Computed values

When the As-H pair (As_Si–H_i) in 4H-SiC in No. 186 (4H polytype, charge +1, spin 1/2, on the quasi-cubic site of Si, about Cs symmetry, nucleus: As with 3 C at 1.92 Å, part of the defect and with the most spin) is calculated with HSE06 (remark: this charge is never the stable one; the isotropic part lacks core polarization; in a test radical the isotropic part was over 25% off the all-electron value), the ⁷⁵As hyperfine principal component A_1 (ordered by increasing magnitude) is 1450 MHz, the arsenic-75 hyperfine tensor eigenvalue with the middle absolute value is 1453 MHz and the largest-magnitude principal value of the ⁷⁵As hyperfine tensor is 1932 MHz.
We ran HSE06 on the As-vacancy pair (As_N–V_N) in GaN (charge 0, spin 1/2, about Cs symmetry, nucleus: As with 4 Ga at 2.27 to 2.31 Å, part of the defect, 3.56 Å from the atom with the most spin) (remark: the isotropic part lacks core polarization; in a test radical the isotropic part was over 25% off the all-electron value) and found that its ⁷⁵As hyperfine principal component A_1 (ordered by increasing magnitude) is -19.3 MHz, its arsenic-75 hyperfine tensor eigenvalue with the middle absolute value is -19.7 MHz and its largest-magnitude principal value of the ⁷⁵As hyperfine tensor is -24.3 MHz.